Computed values

Formula; System; Functional; Result
product complex (PC) for the ligand exchange ZrF4(g) + GeH4(g) → ZrHF3(g) + GeH3F(g); spin multiplicity 1; ωB97X-D3(BJ); "S − S(separated reactants) at 298 K and 1 bar -110.6 J/(mol K); sum of Hirshfeld charges on the atoms of the first reactant -0.18 e"
the reactant complex of the gas-phase abstraction SiH(N(CH3)2)3 + OH → SiH(N(CH2)(CH3))(N(CH3)2)2 + H2O; doublet; ωB97X-D3(BJ); "S − S(separated reactants) at 298 K and 1 bar -131.7 J/(mol K); N–O bond length (additional bond between the reactants) 2.21 angstrom; MBO of the extra N–O bond between the two reactants 0.31; sum of Hirshfeld charges on the atoms of the first reactant 0.16 e; net spin population on the first reactant fragment 0.31"